Simulation summary

1. Cl/α-cristobalite SiO₂(101) at a coverage of 4.9 nm⁻², etch step (*O)2SiCl2 + HCl(g) + H2O(g) → (*O)SiCl3 + *OH + H2O(g) (HCl breaking the Si-O back bond, with H2O as the proton's relay; once the site has reacted with 1 HCl), simulation box with 1.63 nm² in-plane area: HSE06-D3(BJ)//r²SCAN+rVV10 with a CCSD(T) cluster correction (remark: not checked against measurements; a better way to the gas may need less) energy required to desorb the volatile reaction product 0.49 eV
2. β-Si₃N₄(101̄0) (NH₂: 4.5 nm⁻², NH: 4.5 nm⁻²), etch step (*N)3Si(OH) + H2O(g) + H2O(g) → (*N)2Si(OH)2 + *NH + H2O(g) (H2O breaking the Si-N back bond, with a second H2O as the proton's relay), simulation box with 1.32 nm² in-plane area: HSE06-D3(BJ)//r²SCAN+rVV10 with a CCSD(T) cluster correction (remark: not checked against measurements; a better way to the gas may need less) energy required to desorb the volatile reaction product 0.29 eV